According to PBEsol, Sn3AsO4F3 in R3 has an elastic Debye temperature of 194.2 K. According to PBEsol, YIn3GaN5 in R3m has a computed band gap of 0.29 eV. At the HSE06 level, Cd4SSeTe2 in P-42m shows a computed smallest direct gap of 1.327 eV. At the PET-OMat-S (machine-learned potential) level, NiAu2In in P4/mmm, No. 123 shows a lowest optical phonon at the zone centre (negative if imaginary) of 51.71 cm⁻¹. According to HSE06, CuZnAs in P63mc has a volume of 18.2 Å³ per atom. According to optB88-vdW, ordered Sr0.8Ba0.2O in I4/mmm, No. 139 (remark: doubtful) has an electron effective mass of 0.51 electron masses. According to r²SCAN, AgAlSnSe4 in I-4, No. 82 has a lattice constant a of 5.982 Å, a lattice constant c of 10.74 Å, a density of 4.920 g/cm³ and a mean distance to the nearest neighbour of 2.463 Å. According to PBEsol, fluorite-type strontium bromide (remark: without LO-TO splitting) has a highest zone-center phonon of 113 cm⁻¹.